First-principles data

At the PBEsol level, a (100)-oriented surface of SnAg$_{2}$BeS$_{4}$ [I-42m, tetragonal] (5.2 Å thick film) shows an ionization energy of 5.45 eV.

According to PET-OMat-S (machine-learned potential), Ga$_{4}$InP$_{3}$NSb [Cm, monoclinic] has a formation energy of -0.19 eV/atom.

At the HSE06 level, a neutral O vacancy in NiPtSr$_{2}$O$_{6}$ [R-3, rhombohedral] (40-atom supercell, referenced to the pure elements) (remark: doubtful: it includes the strain energy of another functional's geometry) shows a formation energy of 0.51 eV.

According to HSEsol, a (11-20)-oriented surface of GaBa [P6$_{3}$/mmc, hexagonal] (14.0 Å thick film) has a work function of 2.69 eV.

At the PBEsol level, a (11-20)-oriented surface of Ni$_{3}$Co$_{3}$Ru [R3m, rhombohedral] (6.3 Å thick film) shows a mean distance to the nearest neighbour of 2.361 Å, a distance between the film's outermost nuclei of 5.035 Å and a shortest distance between two atoms of 2.316 Å.

At the HSE06 level, a neutral As vacancy (next to 4 Ga and 2 In) in Ga$_{3}$In$_{4}$As$_{2}$Sb$_{5}$ [P1, triclinic] (28-atom simulation cell) shows a density of states within about 0.4 eV of the Fermi level of 0.378 states/eV per atom.

At the HSE12s level, a (11-20)-oriented surface of corundum-type indium sulfide (9.9 Å thick film) shows a calculated band gap of 1.55 eV. Experimentally, bulk In2S3 (I41/amd) has a band gap of 2.1 eV.

At the MS-PBEl level, Ga$_{3}$AlSe$_{2}$S$_{2}$Te$_{2}$ [P1, triclinic] shows an onset of strong absorption (10 per μm) of 2.818 eV, a reflectance at 589 nm of 23.62 %, a refractive index at 589 nm of 2.891, an extinction coefficient at 589 nm of 0.001, a refractive index at 193 nm of 1.980 and an extinction coefficient at 193 nm of 1.944.

At the r²SCAN level, PdRhLaP$_{2}$ [P4/nmm, tetragonal] shows a density of states within about 0.2 eV of the Fermi level of 0.367 states/eV per atom.

According to r²SCAN, a (100)-oriented surface of AlIn$_{2}$PAs$_{2}$ [I-4m2, tetragonal] (4.2 Å thick film) has an ionization energy of 5.50 eV.

According to PBEsol, NbTa$_{4}$Ti$_{2}$ [P-1, triclinic] has a bulk modulus of 172 GPa.

According to LDA, a (110) film of CuSr$_{2}$ (approx. thickness 8 Å, Au instead of the outermost Cu) has a work function of 2.80 eV.

At the PBEsol+DMFT level, a substitutional Ta impurity at the Co site in Heusler AlCo$_{2}$Ti (doped with 6.25% tantalum) shows a largest lasting moment of a d shell in the paramagnet of 0.340 μB and a largest instantaneous moment of a d shell of 1.588 μB.

At the LDA+U level, a substitutional Co impurity at the Li site (site 2 of 2) in RhScLi$_{2}$O$_{4}$ [P2/m, monoclinic] (site fraction 1/8) (remark: doubtful: the moment doesn't fit the electron count, so bands are partly filled on this k-mesh) shows a net spin moment of the cell of 2.226 μB and a largest spin moment on one atom of 2.317 μB.

According to HSE06, a neutral Zn antisite on the Ni site in Zn$_{3}$NiSc [Pm-3m, cubic] (30-atom supercell, referenced to the pure elements) (remark: doubtful: it includes the strain energy of another functional's geometry) has a formation energy of 0.26 eV.

According to HSE06, AuRa$_{2}$O$_{3}$ [Immm, orthorhombic] has a density of states within about 0.2 eV of the Fermi level of 0.060 states/eV per atom.

According to MACE-MPA-0 (machine-learned potential), Nb$_{4}$InC$_{2}$Bi [P-6m2, hexagonal] (remark: without LO-TO splitting) has a highest zone-center phonon frequency of 470 cm-1.

According to HSE06, the (110) surface of WO2 [Fm-3m] (13.8 Å film) has a density of states within about 0.2 eV of the Fermi level of 0.405 states/eV per atom.

According to PET-OMat-S (machine-learned potential), a (100)-oriented surface of α-magnesium sesquicarbide (7.9 Å thick film) has a surface energy of 1.26 J/m2.

At the vdW-DF3-opt1 level, the (100) surface of HfRhAl [Pnma] (12.6 Å film) (remark: doubtful: it includes the strain energy of another functional's geometry) shows a surface energy of 2.10 J/m2.

At the HSE12 level, a (0001)-oriented surface of bismuth sulfide [R-3c, rhombohedral] (9.3 Å thick film) shows a calculated band gap of 2.00 eV. In the lab, bulk Bi2S3 (phase not stated) shows a band gap of 1.3 eV (direct, approximate).

According to r²SCAN+SOC, the (001) surface of V2Ru2Ga [Cmcm] (8.3 Å film) has a work function of 4.81 eV.

According to MS-B86bl, a substitutional Pb impurity at the Al site in Al$_{2}$FeRu [Fm-3m, cubic] (site fraction 1/16) (remark: doubtful: the cells may be in different spin or electronic states, so their differences needn't come from the stated change) has a density of states within about 0.4 eV of the Fermi level of 0.511 states/eV per atom, a spin polarisation near the Fermi level of -54.68 %, a net spin moment of the cell of 10.13 μB and a largest spin moment on one atom of 1.489 μB.

According to LAK, a (11-20)-oriented surface of Tl$_{2}$YNaCl$_{6}$ [R-3, rhombohedral] (11.3 Å thick film) has an ionization energy of 7.23 eV.

According to PBEsol, S substituting for O (site 1 of 4) in Zn2SiO4-V [Imma] (1 in 16) has a substitution energy of 4.22 eV.

According to r²SCAN, Nb$_{3}$Ta$_{5}$N$_{6}$ [C2/m, monoclinic] has a volume of 11.8 Å³/atom.

According to HSE06+D3, monoclinic InSb3SeSTe4 [Pm] has a mean distance from S to its 3 nearest neighbours of 2.658 Å and a mean distance from Se to its 3 nearest neighbours of 2.757 Å.

According to AM05, In3AlAsSb3 [P3m1] has a density of states within about 0.4 eV of the Fermi level of 0.064 states/eV per atom.

At the PBEsol level, In2AlGaSe4 [Pm] shows a longitudinal speed of sound in a polycrystal of 3.372 km/s, a transverse speed of sound in a polycrystal of 1.997 km/s and an elastic Debye temperature of 229.2 K.

At the HSE06 level, a (10-10)-oriented surface of Cu$_{2}$Au$_{3}$Zr$_{3}$ [P-62m, hexagonal] (5.9 Å thick film) shows a calculated band gap of 0.00 eV.

At the r²SCAN level, a (100)-oriented surface of Ni$_{2}$KSb$_{2}$P$_{2}$ [Immm, orthorhombic] (12.6 Å thick film) shows a work function of 3.84 eV.

According to PBEsol, a (010)-oriented surface of ZnHg$_{4}$CdS$_{6}$ [Cm, monoclinic] (18.4 Å thick film) has an electron affinity of 5.16 eV.